HSE predicts that tetragonal Zn2V3O8 (P4_32_12) has a formation energy per atom of -2.29 eV/atom.
r²SCAN gives orthorhombic lanthanum yttriate (LaYO3) (Ibca) a G of 51 GPa and a Young's modulus of 136 GPa.
r²SCAN predicts that orthorhombic MgAl2Se4 (Pnma) has a first-step mass loss due to Se release of 60.1 %.
r²SCAN predicts that AlMo3N5 (P-31m) has a formation energy per atom of -0.70 eV/atom.
r2SCAN+rVV10 gives C3Sb4 (P-3m1) an average volume per atom of 22.8 Å³ per atom.
r²SCAN gives FeO2 (P42/mnm) a G of 71 GPa and a Young's modulus of 181 GPa.
r2SCAN+U gives orthorhombic MgCoPdO3 (Imm2) a density ρ of 6.42 g cm⁻³ and an energy relative to the most stable decomposition products of 215 meV/atom.
SCAN predicts that B1 lanthanum monotelluride has a formation energy per atom of -1.75 eV/atom. Experiment gives it a formation enthalpy of -279.2 kJ/mol (298 K, Knudsen effusion mass spectrometry).